Simulation summary

- In8AlGaAs10 [Cm], -1% uniaxial strain along [010]: r2SCAN longest center-to-vertex distance in the As coordination polyhedron 2.646 Å, mean transverse strain ε_trans 0.268 %
- AsSb5 [Cm, monoclinic], (001) plane strained biaxially by -0.8%: r2SCAN+D3(BJ) longest center-to-vertex distance in the As coordination polyhedron 2.705 Å, ε⊥ (normal to the (001) plane) 1.090 %
- molybdenum diarsenide [C2/m, monoclinic], (001) plane strained biaxially by +3.6%: r2SCAN longest center-to-vertex distance in the As coordination polyhedron 3.039 Å, ε⊥ (normal to the (001) plane) -2.196 %
- Mg6Pd8SbAs [P2/m, monoclinic], (001) plane strained biaxially by +0.5%: r2SCAN longest center-to-vertex distance in the As coordination polyhedron 2.742 Å, ε⊥ (normal to the (001) plane) -0.356 %